Calculated properties

formula & symmetry & case & functional & result \\
\hline
GeO6Si2 & C222, #21 & -1% uniaxial strain along [001] & r2SCAN & longest distance from Ge to its first shell of neighbours 1.726 Å; mean transverse strain 0.446 % \\
ordered Sn0.75Ge0.25O2 & C2/m, #12 & +1% biaxial strain in the (001) plane & PBEsol & longest distance from Ge to its first shell of neighbours 1.940 Å; strain normal to the (001) plane -1.222 % \\
GeHfO4 & Cmmm, #65 & -2.4% biaxial strain in the (010) plane & PBEsol & longest distance from Ge to its first shell of neighbours 1.935 Å; strain normal to the (010) plane 0.497 % \\
ordered Ta5Ge2.5Si0.5 & Fmm2, #42 & - & PBEsol & longest distance from Ge to its first shell of neighbours 2.984 Å \\
W3Hf5Si6Ge2 & Pmm2 & -1.2% uniaxial strain along [010] & PBEsol & longest distance from Ge to its first shell of neighbours 3.231 Å; mean transverse strain 0.648 % \\
ordered Ge0.4375Si0.5625 & Pm, #6 & -1.2% biaxial strain in the (010) plane & PBEsol & longest distance from Ge to its first shell of neighbours 2.439 Å; strain normal to the (010) plane 0.627 % \\
GeHfN8Si2Sn2 & Pm, #6 & -0.8% biaxial strain in the (001) plane & LDA & longest distance from Ge to its first shell of neighbours 1.911 Å; strain normal to the (001) plane 0.587 % \\
ordered Si0.125Ge0.875 & Amm2, #38 & +1% uniaxial strain along [010] & PBE & longest distance from Ge to its first shell of neighbours 2.511 Å \\
wurtzite-derived GeMgN2 & - & +1% uniaxial strain along [010] & PBEsol & longest distance from Ge to its first shell of neighbours 1.877 Å; mean transverse strain -0.331 % \\
Sn2Ge5Se7 & C2/m & -2% uniaxial strain along [001] & PBEsol & longest distance from Ge to its first shell of neighbours 2.895 Å; mean transverse strain 0.621 % \\
ordered Si2.5Ge0.5N4 & Pm, #6 & -1.5% biaxial strain in the (001) plane & r2SCAN & longest distance from Ge to its first shell of neighbours 1.821 Å; strain normal to the (001) plane 1.072 % \\
GePd3SnZn3 & Pm, #6 & +1.2% biaxial strain in the (001) plane & PBEsol & longest distance from Ge to its first shell of neighbours 2.942 Å; strain normal to the (001) plane -1.665 % \\
ordered Si2.5Ge0.5P4 & Pm, #6 & -1.5% biaxial strain in the (010) plane & PBE & longest distance from Ge to its first shell of neighbours 2.410 Å; strain normal to the (010) plane 0.491 % \\
ordered NiGe0.5Si0.5 & P2_1/m, #11 & -2.4% uniaxial strain along [100] & PBEsol & longest distance from Ge to its first shell of neighbours 2.772 Å; mean transverse strain 0.875 % \\
Co3Ge2Pd2Si3 & Cmmm, #65 & at 4 GPa & PBEsol & longest distance from Ge to its first shell of neighbours 2.628 Å; change in volume -4.216 % \\
C3GeSi3Sn & Pm, #6 & -2.4% biaxial strain in the (010) plane & LDA & longest distance from Ge to its first shell of neighbours 2.273 Å; strain normal to the (010) plane 1.697 % \\
ordered Ge0.3125Si0.6875 & Pm, #6 & +1% biaxial strain in the (010) plane & r2SCAN & longest distance from Ge to its first shell of neighbours 2.471 Å; strain normal to the (010) plane -0.395 % \\
Ge2Si2Ti3V & Pm, #6 & +1.2% biaxial strain in the (010) plane & r2SCAN & longest distance from Ge to its first shell of neighbours 2.988 Å; strain normal to the (010) plane -0.942 % \\
GeN2OSi & P2_1, #4 & +1.2% biaxial strain in the (001) plane & PBEsol & longest distance from Ge to its first shell of neighbours 1.845 Å; strain normal to the (001) plane -0.723 % \\
monoclinic CoGe & C2/m, #12 & -2.4% biaxial strain in the (001) plane & PBEsol & longest distance from Ge to its first shell of neighbours 2.483 Å; strain normal to the (001) plane 1.756 % \\
ordered Ge0.75Si0.25O2 & C2/m, #12 & -2.4% uniaxial strain along [001] & r2SCAN & longest distance from Ge to its first shell of neighbours 1.901 Å; mean transverse strain 0.751 % \\
ordered TiSi0.5Ge0.5 & C2/m, #12 & -1.2% biaxial strain in the (010) plane & PBEsol & longest distance from Ge to its first shell of neighbours 3.022 Å; strain normal to the (010) plane 1.159 % \\
GeTiO3 & Amm2 & - & PBE & longest distance from Ge to its first shell of neighbours 1.937 Å \\
Ge3Si & Pmn21 & +1.5% uniaxial strain along [001] & PBEsol & longest distance from Ge to its first shell of neighbours 2.475 Å \\